Calculated properties

TiGeTe$_6$ (C2/m, monoclinic), Ga interstitial
functional: a hydrogen-like model (on r2SCAN+rVV10's band mass)
remark: a hydrogen-like estimate
defect's donor level, below the conduction-band bottom: 0.00 eV
defect's deepest level, from the nearer band edge: 0.00 eV

hafnium triselenide (P2$_1$/m, monoclinic)
functional: r2SCAN+D4
exfoliation energy: 16.2 meV/Å²
exfoliation energy without the dispersion term: 5.16 meV/Å²